NbAlN2 (No. 164) was studied in PBEsol (remark: doubtful: it includes the strain energy of another functional's geometry), where its ΔHf equals -1.4 eV/atom.

Within PBEsol, Au2CuSn (P4mm) is found to have a ΔHf of -0.1 eV/atom.

Within PBE, ScYN2 (No. 123) (remark: doubtful: it includes the strain energy of another functional's geometry) is found to have a ΔHf of -1.7 eV/atom.

TiNbCN (No. 160) was studied in PBE (remark: doubtful: it includes the strain energy of another functional's geometry), where its ΔHf equals -1.1 eV/atom.

Within PET-OMat-S+D3(BJ) (machine-learned potential), PbSiN2 (No. 156) is found to have a ΔHf of -0.2 eV/atom.

Within PBE+D3, Al4Ga8C3 (No. 5) (remark: doubtful: it includes the strain energy of another functional's geometry) is found to have a ΔHf of 0.3 eV/atom.

Within SevenNet-0 (machine-learned potential), MgZnCd4O6 (Cm) is found to have a ΔHf of -1.4 eV/atom.

Mg2CoRhNi4C2 (I4/mmm) was studied in PET-OMat-S (machine-learned potential), where its ΔHf equals -0.2 eV/atom.

ordered CdTe0.25Se0.75 (No. 186) was studied in r²SCAN+D4 (remark: doubtful: it includes the strain energy of another functional's geometry), where its ΔHf equals -0.7 eV/atom.

InAl2As2Sb (No. 44) was studied in PBEsol, where its ΔHf equals -0.2 eV/atom.

Within r²SCAN+D3(BJ)-ATM, ordered YTa0.5Nb0.5O4 (No. 1) is found to have a ΔHf of -3.5 eV/atom.

Within r²SCAN+rVV10, Fe2CoPt2Ni3 (C2/m) (remark: doubtful: it includes the strain energy of another functional's geometry) is found to have a ΔHf of -0.2 eV/atom.

Within PBEsol, ordered In0.75Al0.125Ga0.125P (No. 6) is found to have a ΔHf of -0.3 eV/atom.

ordered LiGaSe1.5S0.5 (No. 8) was studied in PET-OMAD-S (machine-learned potential), where its ΔHf equals -0.8 eV/atom.

In3Al3As5P (Cm) was studied in PET-OMAD-S (machine-learned potential), where its ΔHf equals -0.3 eV/atom.

Within PET-MAD-S 1.6 (machine-learned potential), HfGeSiN4 (No. 11) is found to have a ΔHf of -1.0 eV/atom.

Within PBEsol, ordered PtSi0.5Ge0.5 (No. 26) is found to have a ΔHf of -0.6 eV/atom.

HfMoN2 (No. 187) was studied in PBEsol, where its ΔHf equals -1.0 eV/atom.

Within rSCAN, Si3Ge2Sn (Cm) (remark: doubtful: it includes the strain energy of another functional's geometry) is found to have a ΔHf of 0.1 eV/atom.

Within LDA, Li2ReCl6 (No. 148) (remark: doubtful: it includes the strain energy of another functional's geometry) is found to have a ΔHf of -1.5 eV/atom.

Within PBE, Cs2Te3 (No. 36) is found to have a ΔHf of -0.8 eV/atom.

Within PBEsol, ordered Hf0.5Zr0.5N (No. 187) is found to have a ΔHf of -1.9 eV/atom.

ordered Ba0.5Sr0.5Hf0.75Zr0.25O3 (No. 99) was studied in PBEsol, where its ΔHf equals -3.4 eV/atom.

Within LDA, ordered Cs2Sn0.5Ge0.5Cl6 (No. 166) (remark: doubtful: it includes the strain energy of another functional's geometry) is found to have a ΔHf of -1.7 eV/atom.

Within PET-OMAD-S+D3(BJ) (machine-learned potential), MoSeTe (Pm) is found to have a ΔHf of -0.5 eV/atom.

Within MACE-MPA-0 (machine-learned potential), boron oxide (No. 167) (remark: doubtful: it includes the strain energy of another functional's geometry) is found to have a ΔHf of -2.5 eV/atom. Experiment gives B2O3 (phase not stated) a formation enthalpy of -305.4 kcal/mol (298 K).

A two-dimensional crystal of Hf2ZrS6 (No. 12) (thickness 1 layer) was studied in LDA (remark: doubtful: it includes the strain energy of another functional's geometry), where its ΔHf equals -1.7 eV/atom.

ordered SnS1.5Se0.5 (No. 6) was studied in PET-OMAD-S+D3(BJ) (machine-learned potential), where its ΔHf equals -0.5 eV/atom.

Within MACE-MPA-0+D3(BJ) (machine-learned potential), a two-dimensional crystal of scandium(III) telluride (No. 166) (thickness 1 layer) is found to have a ΔHf of -1.1 eV/atom.

Within r²SCAN+D3(BJ), a two-dimensional crystal of CdGeI6 (No. 149) (thickness 1 layer) (remark: doubtful: it includes the strain energy of another functional's geometry) is found to have a ΔHf of -0.5 eV/atom.

Within PBE, ordered Hf0.5Zr0.5Sn0.5Ge0.5O4 (No. 6) is found to have a ΔHf of -2.4 eV/atom.

Within PBEsol, OsPt4 (No. 166) is found to have a ΔHf of 0.0 eV/atom.